First-principles data

When the (10-10) facet of SrMg2Ag2Sn2 (No. 166) (t_film = 6.8 Å) is calculated with LDA, the density of states within about 0.2 eV of the Fermi level is 0.488 states/eV per atom.
We ran HISS+SOC on the (100) facet of SrLaAgSe3 (No. 11) (t_film = 22.9 Å) and found that its calculated smallest direct gap is 2.245 eV.
When TbScGe (No. 139) is calculated with HSE06, the magnetic moment is 2.30 μB/atom.
When Zr6BiSb (Pm-3) is calculated with PBEsol, the density of states within about 0.4 eV of the Fermi level is 1.313 states/eV per atom.
When the Cu_Cd defect (site 1 of 3) in MgCd3Hg3S7 (No. 1) (1 out of 6) is calculated with LDA (remark: doubtful: it includes the strain energy of another functional's geometry), the substitution energy is 1.46 eV.
When the neutral Ge_Si defect in LaIrGe2Si (No. 107) (25-atom simulation cell, with respect to the elemental phases) is calculated with r2SCAN, the formation energy is 0.12 eV.
We ran mBEEF on the Ru_Ir defect in IrAlF6 (No. 148) (1 out of 4) and found that its net spin moment of the cell is 1 μB and its largest spin moment on one atom is 0.895 μB.
We ran PBEsol on Nb2ZrVB3 (No. 8) and found that its volume is 13.3 Å³/atom.
We ran PET-MAD-S 1.6 (machine-learned potential) on TiCuAg3Al (Amm2) and found that its highest zone-centre vibration of the computed cell is 268.4 cm⁻¹ and its energy of mixing from TiCu4Al and TiAg4Al in the Cmmm structure is 42.15 meV/atom.
When the (0001) surface of Pd2Sn3 (P63/mmc) (6.5 Å film) is calculated with LDA, the surface energy is 0.95 J/m2.
When the neutral v_W defect in Ta2WCN2 (No. 1) (36-atom simulation cell, with respect to the elemental phases) is calculated with HSE06 (remark: doubtful: it includes the strain energy of another functional's geometry), the formation energy is 4.24 eV.
We ran PBEsol on Hf3UN4 (No. 221) and found that its formation energy is -1.75 eV/atom.